Compound	Case	Functional	Remark	Result
Cl adatom on H-terminated Ge(111) (one H per top-layer Ge atom)	coverage 0.80 per nm², reacted: HCl (with H from the surface, unbound)	r2SCAN+rVV10	not checked against measurements; other products may be lower	reactive adsorption energy from the gas (negative if exothermic) -1.62 eV
single adatom of Ru at a step of type A (square microfacet) on Cu(111)	-	transition-state theory on PBEsol with r2SCAN+rVV10's prefactor	the same calculation in r2SCAN+rVV10 missed its lab check on barriers; the adatom is metastable, as it's lower once it enters or rearranges the surface; the prefactor is assumed, and may be tenfold off; only a scale, as the barrier is under 3 kT	rate per path of descending the step by exchange (25 °C) 2.7e+11 s⁻¹; rate per path of descending the step by exchange (100 °C) 3.8e+11 s⁻¹; rate per path of descending the step by exchange (250 °C) 5.6e+11 s⁻¹; rate per path of descending the step by exchange (400 °C) 6.9e+11 s⁻¹